DFT results

| compound | space group | system | functional | remark | result |
|---|---|---|---|---|---|
| a-HfO₂/1L-WSe₂ heterostructure | - | Se atom (bonded to 3 W at 2.52 to 2.56 Å; 3.0 Å from the defect's centre; 1.8 Å into the monolayer WSe2 from the interface) at a Se vacancy (charge -2; 1.6 Å into the monolayer WSe2 from the interface) in a stack | HSE06 ΔSCF on HSE06+D3(BJ) geometries | atoms' shifts narrowly missed their lab check; one small model of the interface | core-level Se 3d binding-energy shift (relative to the mean line inside the monolayer WSe2 without the defect) -0.74 eV |
| diamond cubic Si | Fd-3m | In on Si's site next to Se on Si's site, charge +1, atom: Se with 3 Si at 2.45 Å and 1 In at 2.77 Å, part of the defect | r²SCAN ΔSCF | such values missed their lab check, which had only other elements; one k-point can split like atoms by about 0.3 eV; less sure, as charge may have moved towards the hole | core-level Se 3d binding-energy shift (relative to Se on Si's site at charge 0) 0.75 eV; final-state (screening) part of the Se 3d shift (relative to Se on Si's site at charge 0) 0.21 eV |
| monoclinic hafnium(IV) oxide | P2₁/c, No. 14 | Se-on-O substitution, charge +2, on the O site with 3 Hf at 2.04 to 2.14 Å, atom: Se with 2 O at 1.92 to 2.34 Å and 8 Hf at 2.53 to 3.47 Å, part of the defect | PBEsol ΔSCF on r²SCAN geometries | such values missed their lab check, which had only other elements | core-level Se 3d binding-energy shift (relative to Se on O's site at charge 0) 2.44 eV |
| 2H-tungsten(IV) selenide | - | complex of an O-on-Se substitution and the W vacancy, 2H polytype, at the measured lattice, charge -2, atom: Se with 2 W at 2.47 to 2.52 Å, 2.5 Å from the defect | PBEsol ΔSCF on r²SCAN geometries | such values missed their lab check, which had only other elements; the ground state's spin is unsure | core-level Se 3d binding-energy shift (relative to the perfect crystal) -1.70 eV |
| indium gallium zinc oxide | P2/m, No. 10 | Se-on-O substitution, Ga and Zn ordered in rows, charge +4, on the O site with 1 Ga at 1.94 Å and 3 In at 2.21 to 2.23 Å, atom: Se with 2 O at 1.78 to 1.85 Å, 3 In at 2.52 to 3.09 Å, 1 Ga at 2.77 Å and 1 Zn at 2.83 Å, part of the defect | r²SCAN ΔSCF | such values missed their lab check, which had only other elements | core-level Se 3d binding-energy shift (relative to Se on O's site at charge 0) 4.64 eV; initial-state part of the Se 3d shift (relative to Se on O's site at charge 0) 4.56 eV; final-state (screening) part of the Se 3d shift (relative to Se on O's site at charge 0) 0.08 eV |